When TaFe4 [I4/m] is calculated with r²SCAN, the mean Bader charge (Ta) is 0.81 e and the mean Bader charge (Fe) is -0.20 e.
When RbKCdBr4 [P2_1/m] is calculated with r2SCAN+rVV10, the energy above hull is 41 meV/atom, the cohesive energy is 2.86 eV/atom and the density is 3.73 g/cm³.
When Na2SrThF8 [I-4m2] is calculated with r²SCAN, the nearest neighbours (Th–F) is 2.33 Å, the nearest neighbours (Na–F) is 2.46 Å and the nearest neighbours (Sr–F) is 2.47 Å.
We ran r²SCAN on ordered Mg0.25Zn0.75Al3 [P4/mmm] (remark: metallic, and in good metals electrons carry most of the heat) and found that its bulk over shear modulus is 2.62, its longitudinal sound speed is 6.05 km/s, its transverse sound speed is 3.04 km/s, its mean sound speed is 3.41 km/s, its Debye temperature is 402 K and its minimum lattice thermal conductivity is 1.1 W/(m K).
We ran r2SCAN+rVV10 on KTe2I8 [C2/m] and found that its nearest neighbours (Te–I) is 2.80 Å and its nearest neighbours (K–I) is 3.86 Å.
We ran r²SCAN on YMo6Se8 [R-3] and found that its elastic constant (C15) is 2.3 GPa.
We ran r²SCAN on Ta3CS3 [P2_1/m] and found that its formation energy is -1.0 eV/atom.
We ran r²SCAN on V2Ir3Pt3 [P-6m2] and found that its computed band gap is 0.0 eV.
When YNi2Rh3 [P6/mmm] is calculated with r²SCAN, the reflectance (450 nm) is 65 %, the reflectance (550 nm) is 67 %, the reflectance (633 nm) is 69 % and the reflectance (650 nm) is 69 %.
We ran r2SCAN+rVV10 on C14H11Cl2NO [P-1] and found that its mean Bader charge (C) is 0.13 e, its mean Bader charge (H) is 0.11 e, its mean Bader charge (O) is -1.21 e, its mean Bader charge (N) is -1.30 e and its mean Bader charge (Cl) is -0.26 e.
We ran r2SCAN+rVV10 on CsUPo2 [P6_3/mmc] and found that its magnetisation is 0.20 T.
We ran r²SCAN on Sc8RhAu2 [C2/m] and found that its volume is 21 Å³/atom.
When ScPd2ZnAl2 [P-3m1] is calculated with r²SCAN, the electrons per atom (filled shells, Al 3p) is 2.5 and the band centre from the Fermi level (filled shells, Al 3p) is -3.42 eV.
We ran r2SCAN shifted to the HSE06 gap on K2IrH6 [Fm-3m] and found that its refractive index at long wavelengths is 1.70, its electronic permittivity is 2.88, its refractive index at 589 nm is 1.77, its onset of direct absorption at 1 per μm is 2.50 eV, its computed onset above band gap is 0.47 eV and its onset of direct absorption at 10 per μm is 2.58 eV.
We ran r2SCAN+rVV10 on Rb3Nd2BiSe6 [C2/m] and found that its electron effective mass is 0.79 m_e.
When MnIrAsO6 [P-31c] is calculated with r2SCAN+U, the electrons per atom (filled shells, As 4p) is 1.1, the band centre from the Fermi level (filled shells, As 4p) is -7.07 eV, the electrons per atom (filled shells, O 2p) is 4.9 and the band centre from the Fermi level (filled shells, O 2p) is -4.49 eV.
We ran r2SCAN+rVV10 on K3Pm2TbSe6 [C2/m] and found that its hole mass (along b) is 0.52 m_e, its hole mass (along a) is 0.52 m_e and its hole mass (normal to the ab plane) is 2.8 m_e.
When Sc2Rh5SiB2 [P4/mbm] is calculated with r²SCAN (remark: metallic, and in good metals electrons carry most of the heat), the electronic thermal conductivity by Wiedemann Franz at 300 K is 27 W/(m K), the bulk over shear modulus is 2.08, the longitudinal sound speed is 6.63 km/s, the transverse sound speed is 3.59 km/s, the mean sound speed is 4.00 km/s, the Debye temperature is 509 K and the minimum lattice thermal conductivity is 1.4 W/(m K).
We ran r2SCAN+rVV10 on Mn2VSe6 [C2/m] and found that its log moment slope with log volume is 0.25 and its hydrostatic bulk modulus is 30.9 GPa.
When WFeRu2 [P4/mmm] is calculated with r²SCAN, the log moment slope with log volume is 2.08 and the hydrostatic bulk modulus is 260 GPa.
When V5Mo [C2/m] is calculated with r²SCAN, the nearest neighbours (V–Mo) is 2.57 Å and the nearest neighbours (V–V) is 2.58 Å.
When (HNO3)(XeF2) [Pnma] is calculated with HSE06, the computed least direct gap is 4.72 eV, the computed band gap with spin-orbit coupling is 4.58 eV and the computed least direct gap with spin-orbit coupling is 4.58 eV.
We ran r2SCAN+U on La2CuIrO6 [C2/m] and found that its magnetic moment is 0.0 μB/atom.
When BaAu3Ga2 [Cmcm] is calculated with r²SCAN, the plasma frequency is 3.61 eV, the rms Fermi velocity is 4.82 ×10⁵ m/s, the resistivity times mean free path is 20.8 ×10⁻¹⁶ Ω m², the lowest plasma frequency is 2.84 eV, the highest plasma frequency is 4.14 eV and the resistivity times mean free path along best axis is 16.1 ×10⁻¹⁶ Ω m².
When LaPtZn2Al [Imm2] is calculated with r²SCAN, the width of hyperbolic range is 0.00 eV and the mean interband ε2 from 800 to 2500 nm is 45.
When kanonaite (MnAlSiO5) is calculated with r2SCAN+U, the elastic constant (C44) is 77.9 GPa, the elastic constant (C55) is 58.0 GPa and the elastic constant (C66) is 104 GPa.
When Ni6GeSe2 [I4mm] is calculated with r²SCAN, the volume is 13 Å³/atom.
When Ir4InBi12 [Im-3] is calculated with r2SCAN+rVV10, the formation energy is -0.1 eV/atom.
We ran r²SCAN on SrY3Ag4 [P4/mmm] and found that its width of hyperbolic range is 0.00 eV and its mean interband ε2 from 800 to 2500 nm is 24.
We ran r²SCAN on Nb3AsS3 [P63/m] (remark: metallic, and in good metals electrons carry most of the heat) and found that its bulk over shear modulus is 1.67, its longitudinal sound speed is 5.65 km/s, its transverse sound speed is 3.26 km/s, its mean sound speed is 3.62 km/s, its Debye temperature is 395 K and its minimum lattice thermal conductivity is 0.91 W/(m K).
When Bi2GeTe4 [R-3m] is calculated with r2SCAN+rVV10 shifted to the HSE06 gap, the refractive index at 589 nm (across c) is 6.13 and the refractive index at 589 nm (along c) is 7.22.
When Sc2FeCo3 [R-3m] is calculated with r²SCAN, the elastic constant (C11) is 212 GPa, the elastic constant (C12) is 109 GPa, the elastic constant (C13) is 90.0 GPa, the elastic constant (C33) is 235 GPa, the elastic constant (C44) is 40.3 GPa and the elastic constant (C14) is 26.8 GPa.